Calculated properties

formula, space group, system, functional, remark, result, measured
rock-salt AgCl, -, external pressure of 4 GPa, r2SCAN+D3(BJ), -, calculated bandgap 1.4 eV, "AgCl (face-centred cubic, Fm-3m) at ambient pressure: band gap 3.3 eV"
GaB3N3As, "Pmm2, no. 25", -, DFT-LDA, "doubtful: the k-mesh, or the interpolation on it, may be too coarse", density of states within about 0.2 eV of the Fermi energy 0.049 states/eV per atom, -